Q: What does LAK on r2SCAN geometries give for a Ga atom (bonded to 5 O; 3.98 Å from the defect) at an O vacancy with one H 2.9 Å away (charge -1; as H on metal; the missing O was bonded to 1 In and 2 Ga; the metals nearest to the vacant site are Ga at 1.4 Å, Ga at 1.6 Å, In at 2.2 Å, Ga at 2.8 Å and Ga at 3.5 Å) in amorphous phase of In-Ga-Zn-O with 2:3:1 cation stoichiometry (remark: such values missed their lab check; a learned potential made the glass; metals trap two of the electrons, and in HSE06 such forms are almost never as stable as charge +1; the sign means little, as η is near 1)?
A: The quadrupole coupling C_Q of ⁷¹Ga is -2.4 MHz.

Task: estimate the r²SCAN result for a Ga atom (bonded to 5 O; 3.73 Å from the defect) at an O vacancy (charge +2; the missing O was bonded to 3 Ga; nearest metals Ga at 2.4 Å, Ga at 2.7 Å, Ga at 2.9 Å, Ga at 3.3 Å and Ga at 3.5 Å) in amorphous In-Ga-Zn oxide (In:Ga:Zn = 1:4:1) (remark: such values missed their lab check; a learned potential made the glass).
Answer: quadrupole coupling C_Q of ⁷¹Ga -10.4 MHz and field-gradient asymmetry η 0.54

Task: estimate the r²SCAN result for a Ga atom (neighbours O at 1.85, 1.85 and 1.92 Å; H at 1.54 Å; nearest metal In at 3.04 Å; 1.54 Å from the defect) at interstitial H (charge -1; as H on metal; nearest metals Ga at 1.5 Å, Ga at 2.6 Å, Ga at 2.9 Å, In at 2.9 Å and Ga at 3.0 Å) in amorphous In-Ga oxide (In:Ga = 1:1) (remark: such values missed their lab check; a learned potential made the glass; usually not the lowest form at this charge; includes a lasting rearrangement of the glass).
Answer: quadrupole coupling C_Q of ⁷¹Ga -24.0 MHz and field-gradient asymmetry η 0.29

Task: estimate the r²SCAN result for a Ga atom (bonded to 4 O at 1.83 to 1.87 Å) in amorphous In-Ga-Zn oxide (In:Ga:Zn = 2:1:2) (defect-free, quenched sample 7) (remark: such values missed their lab check; a learned potential made the glass).
Answer: quadrupole coupling C_Q of ⁷¹Ga -10.2 MHz and field-gradient asymmetry η 0.75

Q: What does r²SCAN give for a Ga atom (bonded to 5 O at 1.87 to 2.34 Å) in amorphous Ga2O3 (defect-free, quenched sample 5) (remark: such values missed their lab check; a learned potential made the glass)?
A: The quadrupole coupling C_Q of ⁷¹Ga is 14.3 MHz and the field-gradient asymmetry η is 0.30.

Task: estimate the r²SCAN result for a Ga atom (bonded to 4 O; 1.83 Å from the defect) at an O vacancy (charge +2; the missing O was bonded to 3 Ga; nearest metals Ga at 1.8 Å, Ga at 1.8 Å, Ga at 2.3 Å, Zn at 3.3 Å and Zn at 3.4 Å) in gallium zinc oxide (amorphous, 1 Ga per 1 Zn) (remark: such values missed their lab check; a learned potential made the glass; includes a lasting rearrangement of the glass).
Answer: quadrupole coupling C_Q of ⁷¹Ga 21.1 MHz and field-gradient asymmetry η 0.69

Q: What does r²SCAN give for a Ga atom (bonded to 4 O; 3.86 Å from the defect) at an O vacancy with one H 2.8 Å away (charge -1; as H on metal; the missing O was bonded to 3 In and 1 Ga; the metals nearest to the vacant site are Ga at 1.4 Å, In at 2.0 Å, In at 2.5 Å, In at 3.6 Å and Ga at 3.9 Å) in amorphous In-Ga-Zn oxide (In:Ga:Zn = 3:1:1) (remark: such values missed their lab check; a learned potential made the glass; metals trap two of the electrons, and in HSE06 such forms are almost never as stable as charge +1)?
A: The quadrupole coupling C_Q of ⁷¹Ga is 9.3 MHz and the field-gradient asymmetry η is 0.56.

Task: estimate the HSE06 on r2SCAN geometries result for a Ga atom (bonded to 4 O; 3.28 Å from the defect) at interstitial H (charge +1; as a hydroxyl; nearest metals Ga at 2.2 Å, Ga at 2.5 Å, In at 2.6 Å, Ga at 2.8 Å and Ga at 3.0 Å) in indium gallium oxide (amorphous, 1 In per 5 Ga) (remark: such values missed their lab check; a learned potential made the glass).
Answer: quadrupole coupling C_Q of ⁷¹Ga -20.0 MHz

Q: What does HSE06 on r2SCAN geometries give for a Ga atom (bonded to 5 O; to 4 O without the defect; 2.26 Å from the defect) at interstitial H (charge -1; as a hydroxyl; nearest metals Ga at 2.3 Å, Ga at 2.3 Å, Zn at 2.8 Å, Zn at 3.0 Å and In at 3.0 Å) in amorphous phase of In-Ga-Zn-O with 1:2:1 cation stoichiometry (remark: such values missed their lab check; a learned potential made the glass; metals trap two of the electrons, and in HSE06 such forms are almost never as stable as charge +1; includes a lasting rearrangement of the glass)?
A: The quadrupole coupling C_Q of ⁷¹Ga is -13.6 MHz.

Task: estimate the r²SCAN result for a Ga atom (bonded to 4 O at 1.82 to 1.89 Å) in indium gallium oxide (amorphous, 1 In per 2 Ga) (quenched sample no. 6, free of defects) (remark: such values missed their lab check; a learned potential made the glass).
Answer: quadrupole coupling C_Q of ⁷¹Ga 23.7 MHz and field-gradient asymmetry η 0.87

Task: estimate the r²SCAN result for a Ga atom (with a share of the trapped electrons; neighbours O at 1.84, 1.96 and 2.04 Å; nearest metal In at 2.66 Å; 1.62 Å from the defect) at an O vacancy with one H 3.4 Å away (charge -1; as H on metal; the missing O was bonded to 3 In and 1 Zn; the metals nearest to the vacant site are Ga at 1.6 Å, In at 1.7 Å, In at 2.4 Å, Zn at 3.0 Å and In at 3.6 Å) in amorphous phase of In-Ga-Zn-O with 2:1:1 cation stoichiometry (remark: such values missed their lab check; a learned potential made the glass; metals trap two of the electrons, and in HSE06 such forms are almost never as stable as charge +1).
Answer: quadrupole coupling C_Q of ⁷¹Ga -25.3 MHz and field-gradient asymmetry η 0.78

Q: What does r²SCAN give for a Ga atom (bonded to 4 O at 1.84 to 1.88 Å) in amorphous Ga-Zn oxide (Ga:Zn = 1:5) (defect-free, quenched sample 4) (remark: such values missed their lab check; a learned potential made the glass)?
A: The quadrupole coupling C_Q of ⁷¹Ga is 7.4 MHz and the field-gradient asymmetry η is 0.54.

Q: What does HSE06 on r2SCAN geometries give for a Ga atom (bonded to 4 O; 3.79 Å from the defect) at an O vacancy (charge 0; the missing O was bonded to 3 Ga; nearest metals Ga at 1.5 Å, Ga at 1.9 Å, Ga at 2.2 Å, Ga at 3.1 Å and Zn at 3.4 Å) in gallium zinc oxide (amorphous, 2 Ga per 1 Zn) (remark: such values missed their lab check; a learned potential made the glass; includes a lasting rearrangement of the glass)?
A: The quadrupole coupling C_Q of ⁷¹Ga is 7.7 MHz.

Task: estimate the LAK on r2SCAN geometries result for a Ga atom (with a share of the trapped electrons; neighbours O at 1.84, 1.90 and 2.18 Å; H at 1.84 Å; nearest metal Ga at 2.38 Å; 1.49 Å from the defect) at an O vacancy holding one H (charge -1; as H on metal; the missing O was bonded to 2 Ga and 1 Zn; nearest metals Ga at 1.5 Å, Ga at 1.7 Å, Zn at 2.3 Å, Ga at 3.2 Å and Ga at 3.3 Å) in amorphous phase of In-Ga-Zn-O with 1:3:2 cation stoichiometry (remark: such values missed their lab check; a learned potential made the glass; metals trap two of the electrons, and in HSE06 such forms are almost never as stable as charge +1; the sign means little, as η is near 1).
Answer: quadrupole coupling C_Q of ⁷¹Ga -22.5 MHz and field-gradient asymmetry η 0.90

Q: What does LAK on r2SCAN geometries give for a Ga atom (bonded to 4 O; 3.76 Å from the defect) at an O vacancy with one H 2.1 Å away (charge -1; as H on metal; the missing O was bonded to 3 Ga; the metals nearest to the vacant site are Ga at 1.5 Å, Ga at 1.7 Å, Ga at 2.5 Å, Ga at 3.5 Å and Zn at 3.5 Å) in amorphous Ga-Zn oxide (Ga:Zn = 5:1) (remark: such values missed their lab check; a learned potential made the glass; metals trap two of the electrons)?
A: The quadrupole coupling C_Q of ⁷¹Ga is 5.8 MHz.

Q: What does HSE06 on r2SCAN geometries give for a Ga atom (bonded to 4 O at 1.83 to 1.89 Å) in amorphous phase of In-Ga-Zn-O with 4:1:1 cation stoichiometry (quenched sample no. 5, free of defects) (remark: such values missed their lab check; a learned potential made the glass; the sign means little, as η is near 1)?
A: The quadrupole coupling C_Q of ⁷¹Ga is 8.0 MHz.

Task: estimate the LAK on r2SCAN geometries result for a Ga atom (neighbours O at 1.85, 1.90 and 1.98 Å; H at 1.57 Å; nearest metal Ga at 3.10 Å; 1.57 Å from the defect) at interstitial H (charge -1; as H on metal; nearest metals Ga at 1.6 Å, In at 2.5 Å, In at 2.8 Å, In at 3.0 Å and Ga at 3.2 Å) in indium gallium oxide (amorphous, 2 In per 1 Ga) (remark: such values missed their lab check; a learned potential made the glass; usually not the lowest form at this charge; the sign means little, as η is near 1).
Answer: quadrupole coupling C_Q of ⁷¹Ga 22.1 MHz and field-gradient asymmetry η 0.98

Q: What does r²SCAN give for a Ga atom (bonded to 4 O; 3.21 Å from the defect) at an O vacancy (charge +2; the missing O was bonded to 1 Ga and 2 Zn; nearest metals Zn at 1.9 Å, Ga at 2.2 Å, Zn at 2.6 Å, Ga at 3.2 Å and Ga at 3.9 Å) in gallium zinc oxide (amorphous, 1 Ga per 2 Zn) (remark: such values missed their lab check; a learned potential made the glass; includes a lasting rearrangement of the glass)?
A: The quadrupole coupling C_Q of ⁷¹Ga is -18.1 MHz and the field-gradient asymmetry η is 0.33.

Q: What does HSE06 on r2SCAN geometries give for a Ga atom (with a share of the trapped electrons; neighbours O at 1.86, 1.87 and 1.94 Å; nearest metal Ga at 2.47 Å; 3.95 Å from the defect) at interstitial H (charge -1; as a hydroxyl; nearest metals Zn at 2.4 Å, In at 2.6 Å, Ga at 2.6 Å, Ga at 2.6 Å and Zn at 2.7 Å) in amorphous phase of In-Ga-Zn-O with 1:3:6 cation stoichiometry (remark: such values missed their lab check; a learned potential made the glass; metals trap two of the electrons, and in HSE06 such forms are almost never as stable as charge +1)?
A: The quadrupole coupling C_Q of ⁷¹Ga is -17.4 MHz and the field-gradient asymmetry η is 0.50.

Task: estimate the r²SCAN result for a Ga atom (bonded to 4 O at 1.83 to 1.92 Å) in indium gallium oxide (amorphous, 3 In per 1 Ga) (quenched sample no. 6, free of defects) (remark: such values missed their lab check; a learned potential made the glass).
Answer: quadrupole coupling C_Q of ⁷¹Ga 15.5 MHz and field-gradient asymmetry η 0.56